orthorhombic SrSnO3 (Cmcm), +0.8% uniaxial strain along [100]; PBEsol; minimum optical phonon frequency ω_min at the Γ point (imaginary modes negative): 87.75 1/cm; average ε∞: 4.399; static refractive index n(0) averaged over directions: 2.097
orthorhombic TaPd3 (Pmmn); PBEsol; minimum optical phonon frequency ω_min at the Γ point (imaginary modes negative): 99.22 1/cm
orthorhombic Mo3B4 (Immm); HSE06; minimum optical phonon frequency ω_min at the Γ point (imaginary modes negative): 16.85 1/cm
TaMn2 (I4/mmm); PBEsol; minimum optical phonon frequency ω_min at the Γ point (imaginary modes negative): 108.3 1/cm